Computed values

| compound | space group | system | method | result |
|---|---|---|---|---|
| RuWO4 | Cmmm | 1 + 1 superlattice | r²SCAN | enthalpy of formation -1.70 eV per atom |
| orthorhombic NbTaBa2O6 | Pmma | 2 + 2 superlattice | GGA-PBEsol | N(E) within ~0.4 eV of EF 0.239 states/eV per atom |
| orthorhombic PtPdFeMg | Pmmm | 2 + 2 superlattice | PBEsol+DMFT | largest local d moment surviving at long times in the paramagnet 2.813 μB; largest instantaneous d-electron local moment 2.926 μB |
| tetragonal Ga2NiCo | P4/mmm | 4 + 4 superlattice | GGA-PBEsol | mean atomic volume 11.7 Å³ per atom |